DFT results

Ba3AlN3 (P63/m), neutral point defect V_Ba, relative to the pure elements, supercell of 42 atoms by DFT-r2SCAN -> formation energy 4.8 eV
MnVSe3 (Pm), neutral point defect Vac_Se (next to 3 V), relative to the pure elements, supercell of 30 atoms by PET-OMat-S (machine-learned potential) (remark: doubtful: it includes the strain energy of another functional's geometry) -> formation energy 2.0 eV
Ga5AlPSb5 (P1), neutral point defect V_Sb (site 3 of 5), relative to the pure elements, supercell of 24 atoms by r²SCAN+rVV10 (remark: doubtful) -> formation energy 2.7 eV
LaPdAgSn2 (P4/nmm), neutral point defect V_Pd, relative to the pure elements, supercell of 30 atoms by r²SCAN+SOC (remark: doubtful: it includes the strain energy of another functional's geometry) -> formation energy 1.5 eV
K2Sb2SeTe3 (P1), neutral point defect Se_Sb (site 1 of 2), relative to the pure elements, supercell of 32 atoms by DFT-r2SCAN -> formation energy 1.3 eV
MgAuSb (I-4m2), neutral point defect V_Mg, referenced to the elemental phases, 24 atoms per supercell, biaxial ε_∥ = -2% in (001) by PET-OMat-S (machine-learned potential) -> formation energy 0.7 eV
CaPt2ZnSi (P4/nmm), neutral point defect V_Zn, relative to the pure elements, supercell of 30 atoms by DFT-HSE06 (remark: doubtful: it includes the strain energy of another functional's geometry) -> formation energy 1.4 eV
CdHg2SeTe2 (I-4m2), neutral point defect Hg_Te, relative to the pure elements, supercell of 30 atoms by DFT-HSE06 (remark: doubtful: it includes the strain energy of another functional's geometry) -> formation energy 2.0 eV
MoCuAl2 (Cmmm), neutral point defect Al_Mo, relative to the pure elements, supercell of 32 atoms by r²SCAN+rVV10 -> formation energy 0.2 eV
InGa6As3Sb4 (Imm2), neutral point defect V_Ga (site 4 of 6), relative to the pure elements, supercell of 28 atoms by r²SCAN+SOC (remark: doubtful: it includes the strain energy of another functional's geometry) -> formation energy 3.5 eV
Y2HfZrN4 (P2/m), neutral point defect V_Y (site 1 of 2), relative to the pure elements, supercell of 64 atoms by r²SCAN+SOC (remark: doubtful: it includes the strain energy of another functional's geometry) -> formation energy 2.7 eV
Pd6CuIn5 (C2/m), neutral Pd vacancy (next to 2 Cu, 6 In and 6 Pd), 24-atom cell, from the pure elements by DFT-r2SCAN -> formation energy 0.9 eV
Ba3Al5 (P63/mmc), neutral point defect V_Al (10-fold site), 32-atom supercell, Al-rich conditions by DFT-PBEsol -> formation energy 1.7 eV
GaAl3N4 (I-42m), neutral H interstitial, 40-atom cell, from the pure elements by MACE-MPA-0+D3(BJ) (machine-learned potential) -> formation energy 1.5 eV
Cs2NaAsBr6 (Fm-3m), neutral Br interstitial, 30-atom cell, from the pure elements by DFT-HSE06 (remark: doubtful: it includes the strain energy of another functional's geometry) -> formation energy 1.6 eV
ordered AlAs0.5Sb0.5 (P3m1), neutral point defect V_As (site 2 of 2), relative to the pure elements, supercell of 32 atoms by DFT-HSE06 (remark: doubtful: it includes the strain energy of another functional's geometry) -> formation energy 4.4 eV